crystal	symmetry	method	result
Au$_{2}$CuSi	P4/mmm, No. 123	MACE-MPA-0 (machine-learned potential)	formation energy 0.10 eV/atom
CdAlInO4	Imma	MACE-MPA-0 (machine-learned potential)	shear modulus (Hill average) 56.22 GPa; Young's modulus (Hill average) 148.9 GPa; highest zone-centre vibration of the computed cell 628.0 cm⁻¹; energy of mixing from CdAl2O4 and CdIn2O4 in the Fd-3m structure 32.95 meV/atom; Poisson's ratio (Hill average) 0.325; longitudinal speed of sound in a polycrystal 5.996 km/s
CaZnSn	P6$_{3}$mc, No. 186	HSE	lowest optical phonon at the zone centre (negative if imaginary) 89.22 cm⁻¹
NaLaSnO$_{4}$	P4/nmm, No. 129	SOGGA11	hole mass (harmonic mean over directions) 4.515 m_e